formula; symmetry; system; functional; remark; result
Ta4Pt; Fmmm; -; r²SCAN+rVV10; -; volume 17.4 Å³/atom
C6Br4O6Ru2; C2/m, monoclinic; at 0.5 GPa; PET-OMat-S+D3(BJ) (machine-learned potential); without LO-TO splitting; highest zone-center phonon 2131 cm-1
LaZrAs2; R-3m, rhombohedral; -; MACE-MPA-0 (machine-learned potential); -; bulk modulus 92 GPa
InBNP; P3m1, trigonal; at 10 GPa; MS1; -; volume 13.0 Å³/atom